## AuInTe2 (gold indium telluride), neutral Te(In) in a sheet, supercell size: 32 atoms
DFT-r2SCAN results
net spin moment of the cell: 1 μB
largest spin moment on one atom: 0.358 μB

## Ca3N2 (calcium nitride) (#167)
DFT (LDA) results
remark: doubtful: it includes the strain energy of another functional's geometry
energy of formation: -1.33 eV per atom
measured: Ca3N2 (Ia-3): formation enthalpy = -105 kcal/mol (298 K)